Calculated properties

According to DFT-r2SCAN, Sc6As3Se2S (space group C2/m) has a states at the Fermi level per eV per atom of its element (Sc 3d) of 0.69, a states at the Fermi level per eV per atom of its element (As 4s) of 0.004, a states at the Fermi level per eV per atom of its element (As 4p) of 0.062, a states at the Fermi level per eV per atom of its element (Se 4p) of 0.069 and a states at the Fermi level per eV per atom of its element (S 3p) of 0.055.

At the r²SCAN+rVV10 level, Y2ScTe2 (space group P4/mbm) shows a states at the Fermi level per eV per atom of its element (Y 4d) of 0.71, a states at the Fermi level per eV per atom of its element (Sc 3d) of 1.18, a states at the Fermi level per eV per atom of its element (Te 5s) of 0.012 and a states at the Fermi level per eV per atom of its element (Te 5p) of 0.056.